DFT results

α-In2Se3-type monolayer of AlGaTe3 (Te-Al-Te-Ga-Te from the bottom), reversed form (fourfold metal above) on the polar form's lattice, polar form being the one with its fourfold metal below by HSE06 on r2SCAN+rVV10 geometries (remark: not checked against measurements; the polar form is unstable) => computed Eg 1.3 eV
bilayer of GaSe-type GaInSe2 (Se-Ga-In-Se from the bottom) on SnSe2 in AbC BaaB stacking, site letters run upward, cations lowercase and anions uppercase, layers constrained to equal in-plane lattice constants by optB86b-vdW (remark: not checked against measurements) => computed Eg 0.4 eV
α-PbO2-type polymorph of TiO2 with 1 In-for-Ti and 1 Cl-for-O substitutions in 16 f.u., minimum-energy configuration among those examined, symmetry P1, at zero applied stress by HSE06 on r2SCAN+rVV10 geometries (remark: not checked against measurements; the α-PbO2-type cell's phonons weren't tested) => computed Eg 4.1 eV
6-layer stack of MoS2 in AbA BcB AbA BcB CaC BcB stacking, anion positions in capital letters, lowest atomic plane first by rev-vdW-DF2 (remark: not checked against measurements) => computed Eg 0.9 eV
LaLuO3 with the perovskite structure, P21/c phase, (111) film, biaxial strain of +2% by DD-PBE0 on r2SCAN+rVV10 geometries (remark: not checked against measurements; 4f levels left out) => computed Eg 6.9 eV
wurtzite AlN alloyed with Zn and Zr at 8.33% and 8.33% of the cation sites, respectively, (0001) film, in-plane biaxial strain -1%, a single quasi-random Al40Zn4Zr4N48 configuration, best (lowest) unconstrained path found for reversing P in 48 f.u. by HSE06 on r2SCAN+rVV10 geometries => computed Eg (at the transition state) 3.5 eV
vacancy-compensated Gd-doped Hf0.5Zr0.5O2 in the antipolar Pbca structure, 12.5% Gd on cation sites, 3.12% V_O on O sites, in-plane cell vectors of the polar phase's (111) plane scaled by 0% biaxial strain, own orientation of lowest energy, one special quasi-random Hf14Zr14Gd4O62 cell by HSE06 on r2SCAN+rVV10 geometries (remark: not checked against measurements; 4f levels left out) => computed Eg (counting any defect levels) 5.3 eV
AP-bilayer InTe of the GaSe type in AbbA BaaB stacking, anion positions in capital letters, lowest atomic plane first by HSE06 on r2SCAN+rVV10 geometries (remark: not checked against measurements) => computed Eg 1.7 eV